Computed values

We ran HSE06 on interstitial Co in 4H-silicon carbide (P63mc) (4H polytype, charge 0, spin 1/2, about Cs symmetry, nucleus: C with 4 Si at 1.82 to 1.99 Å and 1 Co at 1.98 Å, 1.98 Å from the atom with the most spin, mean of 2 alike) (remark: this charge is never the stable one) and found that its A(¹³C) principal value (smallest in magnitude) is 0.30 MHz, its principal ¹³C hyperfine coupling constant of intermediate magnitude is -5.58 MHz, its largest-magnitude principal value of the ¹³C hyperfine tensor is 13.5 MHz and its core-polarization contribution to the ¹³C isotropic hyperfine coupling constant is -6.72 MHz.